First-principles data

According to r2SCAN+rVV10, the reaction In-O + H2S → In-SH + H-O of one molecule with one In-O bond in amorphous InGaZnO4 network (transition state, at a typical 2.19 Å In–O bond, attacked In bonded to 6 O, leaving O to 4 In at 108°, 112° and 139° to the bond) (remark: a learned potential made the glass; other bonds change too; the attacked bond doesn't fully break) has a Bader effective charge of the In being attacked of 1.95 e, a Bader charge of the leaving oxygen of -1.26 e, a Bader charge on the S atom of the molecule of -0.13 e and a q_Bader(transferred H) of 0.13 e.